harmonic transition-state theory on rev-vdW-DF2 predicts that CH3C(CH2)CH3* + O* -> CH3C(CH2)CH2* + OH* on Mo (110) (remark: this method missed its lab check on barriers) has a log10 k_fwd (s⁻¹ per site, unit coverages) at 200 °C of 0.7, a log10 k_fwd (s⁻¹ per site, unit coverages) at 300 °C of 2.9, a log10 k_fwd (s⁻¹ per site, unit coverages) at 400 °C of 4.4 and a log10 k_b (s⁻¹ per site, unit coverages) at 300 °C of 5.0. harmonic transition-state theory on optB88-vdW//rev-vdW-DF2 predicts that the reaction CHNH2* → CNH2* + H* on Ni/Si-terminated NiSi(010) (axes b < a < c) (remark: the same calculation in rev-vdW-DF2 missed its lab check on barriers) has a decadic logarithm of the forward rate coefficient in s⁻¹ at 200 °C of 2.9, a decadic logarithm of the forward rate coefficient in s⁻¹ at 300 °C of 4.9, a decadic logarithm of the forward rate coefficient in s⁻¹ at 400 °C of 6.3 and a log10 k_b (s⁻¹ per site, unit coverages) at 300 °C of 6.2. harmonic transition-state theory on rev-vdW-DF2 predicts that the reaction Ti(CH3NCH2)(N(CH3)2)* → Ti(N(CH3)2)* + CH3NCH2* on Si/Ti-terminated C54-TiSi2(131) (axes a < b < c) (remark: this method missed its lab check on barriers; the barrier may be too low, as DFT didn't follow the whole path) has a decadic logarithm of the forward rate coefficient in s⁻¹ at 200 °C of -4.1, a decadic logarithm of the forward rate coefficient in s⁻¹ at 300 °C of -1.2, a decadic logarithm of the forward rate coefficient in s⁻¹ at 400 °C of 0.8 and a log10 k_b (s⁻¹ per site, unit coverages) at 300 °C of 7.8. harmonic transition-state theory on optB88-vdW//rev-vdW-DF2 gives the reaction CH2C* + O* → CHC* + OH* on Ni(111) (remark: the same calculation in rev-vdW-DF2 missed its lab check on barriers) a log10 k_fwd (s⁻¹ per site, unit coverages) at 200 °C of -0.4, a log10 k_fwd (s⁻¹ per site, unit coverages) at 300 °C of 2.1, a log10 k_fwd (s⁻¹ per site, unit coverages) at 400 °C of 3.8 and a log10 k_b (s⁻¹ per site, unit coverages) at 300 °C of 3.9. harmonic transition-state theory on RPBE//rev-vdW-DF2 gives the surface step Ti(NH2)Cl3* + H* → Ti(NH2)Cl2* + HCl* on the N/Ti-terminated (100) face of TiN (remark: freeing the products takes more than this barrier; only an estimate, as no saddle converged; a reactant or product has no intact minimum) a log10 k_fwd (s⁻¹ per site, unit coverages) at 200 °C of -7.3, a log10 k_fwd (s⁻¹ per site, unit coverages) at 300 °C of -3.6 and a log10 k_fwd (s⁻¹ per site, unit coverages) at 400 °C of -0.9. harmonic transition-state theory on optB88-vdW//rev-vdW-DF2 gives the Ta(CH3)3Cl2 + AlCl2 → Ta(CH3)3Cl + AlCl3 reaction with all species adsorbed on Al-terminated Al3Ta(110) (remark: the same calculation in rev-vdW-DF2 missed its lab check on barriers; an adsorbed state has a lower form, perhaps behind a barrier; the barrier may be too low, as DFT didn't follow the whole path; no saddle, as the path falls straight to the products) a log10 k_fwd (s⁻¹ per site, unit coverages) at 200 °C of 7.0, a log10 k_fwd (s⁻¹ per site, unit coverages) at 300 °C of 7.5 and a log10 k_fwd (s⁻¹ per site, unit coverages) at 400 °C of 7.9. harmonic transition-state theory on rev-vdW-DF2 predicts that IrF* → Ir* + F* on O-precovered Ir(211) (11.0 O/nm²) (1.09 nm² cell) (remark: this method missed its lab check on clean surfaces' barriers; the layer rearranges into a higher form than its reference, and a lower one may exist; the barrier may be too high, as the path starts above the reactants' lowest state; the search may have missed a lower arrangement of the layer) has a decadic logarithm of the forward rate coefficient in s⁻¹ at 200 °C of 6.7, a decadic logarithm of the forward rate coefficient in s⁻¹ at 300 °C of 7.6 and a decadic logarithm of the forward rate coefficient in s⁻¹ at 400 °C of 8.3. harmonic transition-state theory on optB88-vdW//rev-vdW-DF2 predicts that the reaction cyclo[CH(CH2CH3)CH2CH2CH2CH2CH2]* → cyclo[C(CH2CH3)CH2CH2CH2CH2CH2]* + H* on Ru(10-15) (remark: the same calculation in rev-vdW-DF2 missed its lab check on barriers) has a decadic logarithm of the forward rate coefficient in s⁻¹ at 200 °C of 6.6, a decadic logarithm of the forward rate coefficient in s⁻¹ at 300 °C of 7.6, a decadic logarithm of the forward rate coefficient in s⁻¹ at 400 °C of 8.3, a log10 k_b (s⁻¹ per site, unit coverages) at 300 °C of 5.2 and a log10 of the reaction probability per gas-surface collision at 300 °C of 0.0. harmonic transition-state theory on RPBE//rev-vdW-DF2 predicts that loss of one F atom from adsorbed SiFI2 to the surface, forming SiI2* and F*, on Si-terminated NbSi2(10-12) has a decadic logarithm of the forward rate coefficient in s⁻¹ at 200 °C of 6.6, a decadic logarithm of the forward rate coefficient in s⁻¹ at 300 °C of 7.7 and a decadic logarithm of the forward rate coefficient in s⁻¹ at 400 °C of 8.4. harmonic transition-state theory on rev-vdW-DF2 gives the reaction Ti(CH3CH(CH2)CH3)(N(CH3)2)2Cl* + H* → Ti(N(CH3)2)2Cl* + CH3CH(CH3)CH3* on Al-terminated Al3Ti(110) (remark: this method missed its lab check on barriers) a log10 k_fwd (s⁻¹ per site, unit coverages) at 200 °C of 9.0, a log10 k_fwd (s⁻¹ per site, unit coverages) at 300 °C of 9.8, a log10 k_fwd (s⁻¹ per site, unit coverages) at 400 °C of 10.3 and a log10 k_b (s⁻¹ per site, unit coverages) at 300 °C of -1.3. harmonic transition-state theory on rev-vdW-DF2 predicts that CH3C(a) → CH3(a) + C(a), CoSi(100), Co/Si termination (remark: this method missed its lab check on barriers) has a decadic logarithm of the forward rate coefficient in s⁻¹ at 200 °C of -8.5, a decadic logarithm of the forward rate coefficient in s⁻¹ at 300 °C of -4.7 and a decadic logarithm of the forward rate coefficient in s⁻¹ at 400 °C of -2.0. harmonic transition-state theory on r2SCAN+rVV10//rev-vdW-DF2 gives the surface reaction CH3C(O)CHCCH2* → CH3CCHCCH2* + O* on the Si-terminated PtSi(011) surface (axes b < a < c) (remark: the same calculation in rev-vdW-DF2 missed its lab check on barriers) a decadic logarithm of the forward rate coefficient in s⁻¹ at 200 °C of -1.9, a decadic logarithm of the forward rate coefficient in s⁻¹ at 300 °C of 0.7, a decadic logarithm of the forward rate coefficient in s⁻¹ at 400 °C of 2.5 and a log10 of the reaction probability per gas-surface collision at 300 °C of 0.0. harmonic transition-state theory on optB88-vdW//rev-vdW-DF2 gives SiHF(ads) → SiH(ads) + F(ads) on the Rh(211) surface (remark: the same calculation in rev-vdW-DF2 missed its lab check on barriers) a decadic logarithm of the forward rate coefficient in s⁻¹ at 200 °C of 2.0, a decadic logarithm of the forward rate coefficient in s⁻¹ at 300 °C of 3.9, a decadic logarithm of the forward rate coefficient in s⁻¹ at 400 °C of 5.3 and a log10 k_b (s⁻¹ per site, unit coverages) at 300 °C of 5.0. harmonic transition-state theory on optB88-vdW//rev-vdW-DF2 predicts that loss of one I atom from adsorbed SiH3I to the surface, forming SiH3* and I*, on Si-terminated NiSi2(111) (remark: the same calculation in rev-vdW-DF2 missed its lab check on barriers) has a decadic logarithm of the forward rate coefficient in s⁻¹ at 200 °C of 8.2, a decadic logarithm of the forward rate coefficient in s⁻¹ at 300 °C of 8.8, a decadic logarithm of the forward rate coefficient in s⁻¹ at 400 °C of 9.3, a log10 k_b (s⁻¹ per site, unit coverages) at 300 °C of 0.1 and a log10 of the reaction probability per gas-surface collision at 300 °C of -3.0. harmonic transition-state theory on rev-vdW-DF2 predicts that cyclo[CH(SiH3)CHCHCHCH](ads) → C5H5(ads) + SiH3(ads) over Si-terminated CoSi2 (111) (remark: this method missed its lab check on barriers) has a decadic logarithm of the forward rate coefficient in s⁻¹ at 200 °C of 1.9, a decadic logarithm of the forward rate coefficient in s⁻¹ at 300 °C of 3.9, a decadic logarithm of the forward rate coefficient in s⁻¹ at 400 °C of 5.4, a log10 k_b (s⁻¹ per site, unit coverages) at 300 °C of -2.7 and a log10 of the reaction probability per gas-surface collision at 300 °C of -7.8. harmonic transition-state theory on RPBE//rev-vdW-DF2 gives the reaction SiH2N(C(CH3)(NCH3))(CH3)* → Me-amd* + SiH2* on Ru/Si-terminated CsCl-type RuSi(110) (Me-amd: N,N'-dimethylacetamidinate) a decadic logarithm of the forward rate coefficient in s⁻¹ at 200 °C of 3.8, a decadic logarithm of the forward rate coefficient in s⁻¹ at 300 °C of 5.3, a decadic logarithm of the forward rate coefficient in s⁻¹ at 400 °C of 6.4 and a log10 k_b (s⁻¹ per site, unit coverages) at 300 °C of 8.5.